Formula  Symmetry  Case  Functional  Remark  Result
N vacancy near the interface of pseudomorphic Al0.5Ga0.5N on GaN(0001)  -  GaN side of interface 1, the Ga-face (0001) of GaN facing Al0.5Ga0.5N, 4.2 Å in, 4 Ga neighbours  HISS  one site in one model; a metastable level in HSE06; the same calculation in HSE06 missed its lab check  defect transition level (+3/+2) above EV of GaN 0.93 eV; defect transition level (+2/+1) above EV of GaN 0.87 eV
a-InGaO (In:Ga = 2:1)  -  O atom (bonded to 3 Ga at 1.79 to 1.94 Å), defect-free, melt-quenched sample 7  HSE06 on r²SCAN geometries  such values missed their lab check; a learned potential made the glass  NQCC C_Q for ¹⁷O 5.59 MHz
aluminium nitride  -  Zn-Mg pair (Zn_{Al}–Mg_{Al}), charge -1, spin 1/2, about Cs symmetry, nucleus: N with 4 Al at 1.88 to 1.90 Å, 2.95 Å from the atom with the most spin, mean of 2 alike  PBEsol on HSE06 geometries  -  isotropic hyperfine parameter A_iso of ¹⁴N 1.00 MHz; ¹⁴N dipolar HFCC A_dip (A∥ = A_iso + 2A_dip) 1.51 MHz; Voronoi atomic spin population ρ 0.027 electrons
monoclinic HfO2  P21/c  Lu on Hf's site next to W on Hf's site, charge -1, spin 1, about C1 symmetry  DD-PBE0 on HSE06 geometries  -  total hafnium spin population 0.07 electrons; total lutetium spin population 0.00 electrons; total oxygen spin population 0.44 electrons; total tungsten spin population 1.50 electrons